Relaxed structures from a DFT study of Y in place of Hf paired with a vacancy of O at the 180° domain wall on (100) in polar orthorhombic (Pca21) HfO2

They can include metastable forms and reference structures, such as a clean host or a free molecule. Learned potentials proposed many of the starting structures, and made any amorphous part.

The defect with the wall at one place (Hf63O127Y, charge +1), relaxed in r2SCAN+rVV10:
191
Lattice="5.0433 5.0175 0 -5.0433 5.0175 0 -0.0796 -0.0986 41.7542" pbc="T T T"
Hf -4.951 4.926 0.163
Hf 0.093 4.926 0.163
O -2.801 5.77 0.618
O 2.242 5.77 0.618
O -1.253 3.392 1.264
O -1.253 8.41 1.264
O 1.266 3.585 1.372
O 1.266 8.603 1.371
O -0.485 0.773 1.954
O -0.485 5.79 1.954
Hf -2.416 4.873 2.428
Hf 2.627 4.873 2.428
Hf 0.053 2.552 2.768
Hf 0.053 7.57 2.767
O -3.101 6.604 3.254
O 1.942 6.604 3.254
O -1.188 3.921 3.86
O 3.855 3.92 3.859
O -3.715 3.909 3.991
O 1.329 3.908 3.991
O -0.612 1.566 4.539
O -0.612 6.584 4.539
Hf -2.459 2.536 5.027
Hf -2.459 7.553 5.027
Hf 0.062 4.865 5.376
Hf 0.062 9.883 5.375
O -3.143 5.847 5.901
O 1.9 5.848 5.902
O -1.205 3.494 6.455
O -1.204 8.512 6.452
O 1.317 3.494 6.611
O 1.317 8.511 6.609
O -0.629 0.823 7.156
O -0.629 5.839 7.157
Hf -2.467 4.866 7.641
Hf 2.577 4.866 7.64
Hf 0.048 2.535 7.984
Hf 0.048 7.553 7.983
O -3.162 6.565 8.525
O 1.879 6.562 8.529
O -1.217 3.896 9.069
O 3.826 3.894 9.063
O -3.738 3.903 9.224
O 1.307 3.902 9.231
O -0.645 1.55 9.772
O -0.642 6.566 9.774
Hf -2.483 2.522 10.252
Hf -2.48 7.539 10.252
Hf 0.036 4.854 10.596
Hf 0.036 9.873 10.596
O -3.174 5.837 11.145
O 1.863 5.845 11.158
O -1.229 3.49 11.689
O -1.225 8.508 11.671
O 1.294 3.479 11.848
O 1.296 8.485 11.833
O -0.656 0.824 12.393
O -0.66 5.826 12.396
Hf 2.554 4.848 12.864
Hf -2.494 4.857 12.859
Hf 0.019 2.54 13.216
Hf 0.031 7.526 13.206
O 1.848 6.516 13.814
O -3.208 6.555 13.769
O -1.238 3.898 14.327
O 3.809 3.86 14.264
O -3.729 3.888 14.396
O 1.281 3.937 14.479
O -0.697 1.548 15.004
O -0.62 6.567 15.051
Hf -2.513 2.523 15.467
Hf 2.533 2.523 15.477
Hf 0.054 9.873 15.746
Hf -0.002 4.832 15.888
O -3.119 5.823 16.366
O 1.769 5.94 16.671
O -1.288 3.49 16.941
O -1.265 8.541 16.86
O 1.261 3.411 17.025
O 1.282 8.478 16.953
O -0.386 0.66 17.545
O -0.792 5.82 17.737
Hf 2.69 4.804 18.132
Hf -2.612 4.869 18.115
Hf 0.082 7.52 18.312
Hf -0.058 2.541 18.413
O 3.326 6.429 19.264
O -3.758 3.824 19.447
O -3.593 6.405 19.374
O -1.319 8.446 19.488
O -1.251 3.839 19.614
O 1.273 3.966 19.554
O 0.703 6.517 19.992
Hf -2.595 2.584 20.773
Hf 2.401 2.575 20.87
Y 4.933 4.923 20.908
Hf -0.008 4.923 21.021
O -1.816 5.867 21.407
O 3.044 5.9 21.655
O 1.171 3.576 22.111
O 1.189 8.531 22.136
O -1.315 3.551 22.239
O -1.357 8.557 22.259
O 0.815 1.088 22.535
O 0.59 5.904 22.768
Hf -2.582 4.911 23.283
Hf 2.445 4.934 23.36
Hf -0.065 2.585 23.674
Hf -0.064 7.612 23.657
O -1.898 6.614 24.131
O 3.188 6.611 24.188
O 1.173 3.948 24.709
O -3.854 3.996 24.679
O 3.709 3.941 24.869
O -1.336 3.957 24.853
O 0.638 1.569 25.348
O 0.643 6.62 25.379
Hf -2.588 2.596 25.937
Hf 2.45 2.573 25.927
Hf -0.075 4.924 26.272
Hf -0.079 9.933 26.278
O -1.904 5.895 26.768
O 3.14 5.904 26.776
O 1.179 3.535 27.301
O 1.178 8.56 27.306
O -1.34 3.551 27.474
O -1.342 8.564 27.475
O 0.617 0.885 27.997
O 0.611 5.896 28.005
Hf -2.604 4.909 28.548
Hf 2.438 4.907 28.545
Hf -0.087 2.576 28.886
Hf -0.089 7.592 28.887
O -1.919 6.614 29.385
O 3.125 6.613 29.386
O -3.874 3.947 29.922
O 1.169 3.946 29.923
O -1.353 3.943 30.089
O 3.691 3.942 30.09
O 0.597 1.59 30.623
O 0.596 6.609 30.625
Hf -2.615 2.573 31.157
Hf 2.428 2.574 31.158
Hf -0.097 4.907 31.499
Hf 4.946 4.907 31.498
O -1.933 5.881 32.001
O 3.11 5.881 32.002
O 1.159 3.531 32.54
O 1.159 8.549 32.54
O -1.362 3.532 32.703
O -1.362 8.55 32.704
O 0.584 0.865 33.246
O 0.584 5.882 33.247
Hf -2.626 4.897 33.768
Hf 2.417 4.897 33.769
Hf -0.11 2.566 34.11
Hf -0.11 7.583 34.11
O -1.946 6.606 34.616
O 3.097 6.606 34.616
O -3.893 3.934 35.158
O 1.15 3.934 35.158
O -1.372 3.938 35.315
O 3.671 3.937 35.315
O 0.567 1.584 35.871
O 0.567 6.602 35.871
Hf -2.638 2.563 36.376
Hf 2.405 2.563 36.376
Hf -0.116 4.893 36.723
Hf 4.928 4.893 36.723
O -1.961 5.865 37.232
O 3.082 5.865 37.232
O 1.14 3.523 37.778
O 1.14 8.54 37.778
O -1.387 3.507 37.908
O -1.387 8.525 37.908
O 0.528 0.824 38.517
O 0.528 5.842 38.517
Hf -2.628 4.879 38.983
Hf 2.416 4.879 38.983
Hf -0.156 2.557 39.323
Hf -0.156 7.575 39.323
O -2.084 6.654 39.816
O 2.959 6.654 39.816
O -3.842 3.848 40.396
O 1.201 3.848 40.396
O -1.324 4.035 40.505
O 3.72 4.035 40.505
O 0.235 1.663 41.15
O 0.235 6.68 41.15
Hf -2.667 2.507 41.587
Hf 2.377 2.507 41.587

The defect with the wall at one place (Hf63O127Y, charge +1), relaxed in r2SCAN+rVV10:
191
Lattice="5.0433 5.0175 0 -5.0433 5.0175 0 -0.0796 -0.0986 41.7542" pbc="T T T"
Hf -4.94 4.93 0.159
Hf 0.104 4.93 0.159
O -2.785 5.778 0.614
O 2.258 5.778 0.614
O -1.238 3.401 1.261
O -1.238 8.419 1.261
O 1.282 3.594 1.368
O 1.282 8.611 1.367
O -0.468 0.782 1.951
O -0.468 5.8 1.951
Hf -2.4 4.885 2.423
Hf 2.643 4.885 2.424
Hf 0.07 2.563 2.763
Hf 0.07 7.58 2.763
O -3.082 6.617 3.251
O 1.961 6.617 3.252
O -1.169 3.935 3.856
O 3.874 3.935 3.855
O -3.696 3.922 3.987
O 1.347 3.922 3.987
O -0.592 1.582 4.537
O -0.592 6.599 4.537
Hf -2.438 2.553 5.022
Hf -2.438 7.57 5.022
Hf 0.083 4.881 5.371
Hf 0.084 9.899 5.37
O -3.121 5.865 5.898
O 1.921 5.866 5.899
O -1.182 8.531 6.449
O -1.182 3.513 6.451
O 1.341 3.514 6.607
O 1.341 8.53 6.606
O -0.605 0.844 7.152
O -0.605 5.86 7.153
Hf -2.442 4.888 7.636
Hf 2.602 4.887 7.635
Hf 0.073 2.556 7.98
Hf 0.073 7.574 7.978
O -3.136 6.588 8.523
O 1.905 6.584 8.528
O -1.189 3.921 9.065
O 3.854 3.919 9.059
O -3.71 3.926 9.22
O 1.335 3.928 9.227
O -0.62 1.574 9.765
O -0.616 6.592 9.768
Hf -2.454 2.549 10.246
Hf -2.45 7.566 10.248
Hf 0.067 4.884 10.591
Hf 0.065 9.9 10.589
O -3.148 5.868 11.143
O 1.887 5.882 11.165
O -1.198 3.52 11.683
O -1.193 8.536 11.669
O 1.329 3.512 11.844
O 1.33 8.516 11.836
O -0.632 0.859 12.374
O -0.635 5.86 12.386
Hf -2.462 4.887 12.854
Hf 2.59 4.88 12.863
Hf 0.044 2.572 13.204
Hf 0.061 7.559 13.206
O 1.862 6.528 13.847
O -3.19 6.573 13.77
O -1.206 3.94 14.324
O 3.851 3.904 14.265
O -3.696 3.912 14.408
O 1.325 3.95 14.476
O -0.686 1.583 14.952
O -0.614 6.596 15.019
Hf -2.485 2.561 15.485
Hf -2.477 7.553 15.467
Hf -4.947 4.922 15.746
Hf 0.035 4.865 15.862
O -3.131 5.876 16.387
O 1.737 6.077 16.76
O -1.223 3.486 16.928
O -1.214 8.567 16.854
O 1.341 3.517 17.045
O 1.291 8.591 17.001
O -0.581 0.854 17.441
O -0.765 5.83 17.595
Hf -2.5 4.83 18.139
Hf 2.759 4.849 18.116
Hf 0.022 7.524 18.28
Hf 0.032 2.573 18.433
O -3.463 6.367 19.155
O -1.134 8.753 19.381
O 1.467 8.473 19.506
O -1.124 3.913 19.58
O 1.413 3.965 19.6
O -1.317 1.345 19.678
O -0.479 6.548 20.104
Hf -2.337 7.574 20.762
Hf -2.38 2.591 20.924
Y -4.854 4.945 20.913
Hf 0.109 4.901 21.098
O -2.818 5.796 21.536
O 1.915 5.852 21.536
O -1.164 8.516 22.124
O -1.119 3.532 22.169
O 1.366 3.453 22.187
O 1.372 8.557 22.289
O -0.529 0.916 22.765
O -0.427 5.817 22.92
Hf 2.635 4.895 23.318
Hf -2.396 4.916 23.388
Hf 0.167 2.573 23.699
Hf 0.149 7.614 23.676
O 2.256 6.734 24.048
O -2.796 6.756 24.053
O -1.244 3.798 24.804
O 3.795 3.832 24.776
O -3.772 4.146 24.818
O 1.277 4.145 24.783
O 0.264 1.709 25.536
O 0.265 6.754 25.543
Hf -2.644 2.571 25.953
Hf 2.413 2.591 25.958
Hf -0.087 4.907 26.282
Hf -0.089 9.911 26.296
O -2.048 5.82 26.679
O 2.992 5.812 26.692
O 1.175 3.489 27.347
O 1.177 8.501 27.366
O -1.348 3.542 27.462
O -1.348 8.554 27.461
O 0.549 0.82 28.043
O 0.544 5.833 28.044
Hf -2.626 4.88 28.544
Hf 2.414 4.884 28.547
Hf -0.103 2.559 28.886
Hf -0.099 7.574 28.892
O -1.958 6.609 29.353
O 3.084 6.61 29.354
O -3.881 3.936 29.944
O 1.16 3.933 29.939
O -1.362 3.924 30.084
O 3.681 3.924 30.082
O 0.571 1.585 30.633
O 0.575 6.6 30.633
Hf -2.626 2.56 31.155
Hf 2.415 2.557 31.152
Hf -0.104 4.888 31.498
Hf -0.104 9.906 31.498
O -1.948 5.862 31.989
O 3.095 5.862 31.989
O 1.156 3.514 32.545
O 1.156 8.531 32.547
O -1.366 3.517 32.699
O -1.366 8.534 32.698
O 0.575 0.847 33.247
O 0.574 5.864 33.247
Hf -2.629 4.886 33.764
Hf 2.415 4.886 33.763
Hf -0.11 2.555 34.108
Hf -0.11 7.573 34.107
O -1.95 6.598 34.61
O 3.093 6.598 34.61
O -3.893 3.927 35.158
O 1.151 3.926 35.158
O -1.371 3.93 35.311
O 3.673 3.93 35.311
O 0.568 1.579 35.869
O 0.568 6.596 35.869
Hf -2.635 2.558 36.372
Hf 2.408 2.558 36.372
Hf -0.112 4.886 36.719
Hf -0.112 9.903 36.719
O -1.957 5.86 37.227
O 3.086 5.86 37.227
O 1.146 3.52 37.776
O 1.146 8.537 37.776
O -1.381 3.504 37.905
O -1.381 8.521 37.905
O 0.533 0.822 38.513
O 0.533 5.839 38.513
Hf -2.62 4.879 38.978
Hf 2.423 4.879 38.978
Hf -0.147 2.557 39.318
Hf -0.147 7.574 39.318
O -2.076 6.655 39.812
O 2.967 6.655 39.812
O -3.833 3.851 40.394
O 1.211 3.851 40.394
O -1.314 4.037 40.502
O 3.73 4.037 40.501
O 0.244 1.667 41.148
O 0.245 6.684 41.147
Hf -2.653 2.514 41.582
Hf 2.39 2.514 41.582

The defect with the wall at one place (Hf63O127Y, charge +1), relaxed in r2SCAN+rVV10:
191
Lattice="5.0433 5.0175 0 -5.0433 5.0175 0 -0.0796 -0.0986 41.7542" pbc="T T T"
Hf -4.938 4.932 0.159
Hf 0.105 4.932 0.159
O -2.785 5.779 0.615
O 2.259 5.779 0.615
O -1.237 3.402 1.261
O -1.237 8.419 1.26
O 1.283 3.595 1.368
O 1.283 8.612 1.368
O -0.467 0.783 1.951
O -0.467 5.8 1.951
Hf -2.398 4.884 2.424
Hf 2.645 4.884 2.424
Hf 0.071 2.562 2.763
Hf 0.071 7.58 2.763
O -3.081 6.616 3.252
O 1.962 6.616 3.252
O -1.168 3.933 3.856
O 3.875 3.933 3.856
O -3.695 3.921 3.987
O 1.349 3.921 3.988
O -0.591 1.579 4.537
O -0.591 6.597 4.537
Hf -2.437 2.55 5.023
Hf -2.437 7.567 5.023
Hf 0.085 4.879 5.372
Hf 0.085 9.897 5.371
O -3.12 5.862 5.899
O 1.923 5.863 5.9
O -1.18 8.528 6.449
O -1.18 3.51 6.451
O 1.342 3.51 6.608
O 1.342 8.527 6.607
O -0.604 0.84 7.153
O -0.604 5.856 7.154
Hf -2.441 4.883 7.638
Hf 2.603 4.882 7.637
Hf 0.075 2.551 7.981
Hf 0.074 7.569 7.979
O -3.135 6.583 8.524
O 1.906 6.578 8.53
O -1.188 3.915 9.066
O 3.855 3.913 9.06
O -3.708 3.92 9.222
O 1.336 3.921 9.229
O -0.618 1.568 9.766
O -0.615 6.586 9.77
Hf -2.452 2.542 10.248
Hf -2.449 7.559 10.25
Hf 0.069 4.877 10.593
Hf 0.066 9.893 10.591
O -3.147 5.861 11.146
O 1.889 5.874 11.166
O -1.196 3.512 11.684
O -1.192 8.528 11.67
O 1.331 3.504 11.847
O 1.331 8.508 11.838
O -0.631 0.85 12.375
O -0.634 5.852 12.387
Hf -2.46 4.878 12.856
Hf 2.592 4.871 12.865
Hf 0.047 2.563 13.206
Hf 0.063 7.55 13.207
O 1.862 6.518 13.847
O -3.19 6.562 13.775
O -1.204 3.929 14.324
O 3.853 3.893 14.267
O -3.693 3.9 14.412
O 1.328 3.939 14.48
O -0.685 1.571 14.953
O -0.612 6.585 15.021
Hf -2.483 2.548 15.486
Hf -2.475 7.542 15.473
Hf -4.944 4.909 15.748
Hf 0.036 4.854 15.864
O -3.128 5.863 16.392
O 1.741 6.06 16.752
O -1.225 3.474 16.929
O -1.214 8.559 16.858
O 1.291 8.577 17.011
O 1.338 3.504 17.053
O -0.574 0.843 17.439
O -0.764 5.818 17.595
Hf -2.499 4.815 18.146
Hf 2.765 4.851 18.125
Hf 0.016 7.514 18.288
Hf 0.032 2.561 18.428
O -3.479 6.344 19.166
O -1.132 8.748 19.384
O 1.463 8.449 19.526
O -1.124 3.891 19.581
O 1.413 3.953 19.613
O -1.367 1.321 19.653
O -0.531 6.525 20.094
Hf -2.351 7.571 20.767
Hf -2.372 2.566 20.94
Y -4.86 4.934 20.917
Hf 0.098 4.896 21.096
O -2.885 5.837 21.583
O 1.863 5.87 21.556
O -1.158 8.499 22.124
O -1.118 3.538 22.168
O 1.371 3.475 22.226
O -3.658 3.556 22.319
O -0.674 0.99 22.672
O -0.512 5.852 22.871
Hf 2.637 4.878 23.322
Hf -2.389 4.909 23.4
Hf 0.121 2.558 23.722
Hf 0.131 7.592 23.695
O -3.079 6.63 24.17
O 2.003 6.627 24.156
O 3.897 3.943 24.715
O -1.143 3.911 24.762
O 1.373 3.965 24.839
O -3.671 3.948 24.879
O -0.467 1.607 25.491
O -0.467 6.662 25.515
Hf -2.416 2.547 25.964
Hf -2.41 7.584 25.964
Hf -4.89 4.867 26.301
Hf 0.154 4.885 26.291
O -2.78 5.74 26.668
O 2.249 5.725 26.669
O 1.267 3.317 27.406
O -1.25 3.647 27.406
O 1.27 8.332 27.422
O -1.253 8.672 27.406
O 0.275 0.718 28.152
O 0.266 5.731 28.157
Hf -2.64 4.877 28.564
Hf 2.395 4.879 28.568
Hf -0.093 2.558 28.895
Hf -0.093 7.574 28.9
O -2.05 6.659 29.303
O 2.995 6.657 29.3
O -3.871 3.968 29.972
O 1.171 3.964 29.97
O -1.352 3.917 30.077
O 3.691 3.918 30.077
O 0.541 1.619 30.658
O 0.544 6.636 30.657
Hf -2.631 2.572 31.155
Hf 2.411 2.57 31.155
Hf -0.104 4.895 31.499
Hf -0.104 9.914 31.498
O -1.962 5.861 31.97
O 3.08 5.862 31.969
O 1.157 3.519 32.556
O 1.157 8.536 32.556
O -1.365 3.527 32.697
O -1.365 8.544 32.696
O 0.568 0.85 33.251
O 0.567 5.868 33.251
Hf -2.63 4.893 33.763
Hf 2.413 4.893 33.762
Hf -0.109 2.564 34.108
Hf -0.109 7.582 34.108
O -1.954 6.608 34.604
O 3.089 6.608 34.604
O -3.89 3.936 35.161
O 1.153 3.936 35.161
O -1.369 3.937 35.309
O 3.674 3.937 35.309
O 0.566 1.588 35.87
O 0.566 6.605 35.87
Hf -2.635 2.564 36.371
Hf 2.409 2.564 36.371
Hf -0.11 4.892 36.719
Hf 4.933 4.892 36.719
O -1.957 5.865 37.225
O 3.086 5.865 37.225
O 1.148 3.524 37.776
O 1.148 8.541 37.776
O -1.379 3.509 37.904
O -1.379 8.526 37.904
O 0.534 0.826 38.513
O 0.534 5.843 38.513
Hf -2.619 4.883 38.978
Hf 2.424 4.883 38.978
Hf -0.146 2.561 39.318
Hf -0.145 7.579 39.318
O -2.075 6.658 39.812
O 2.968 6.658 39.812
O -3.831 3.853 40.393
O 1.212 3.853 40.393
O -1.312 4.04 40.501
O 3.731 4.04 40.501
O 0.246 1.669 41.147
O 0.246 6.687 41.147
Hf -2.652 2.515 41.582
Hf 2.391 2.515 41.582
